DFT results

[DFT (PBEsol)] LiAgS2 (Pnnm), -0.75% uniaxial strain along [001]: longest Ag–neighbour distance in the first coordination sphere = 2.386 angstrom, mean transverse strain ε_trans = 0.313 %
[DFT (PBE)] Au6AgRbS4 (Cm), +2% uniaxial strain along [010]: longest Ag–neighbour distance in the first coordination sphere = 2.858 angstrom, mean transverse strain ε_trans = -0.481 %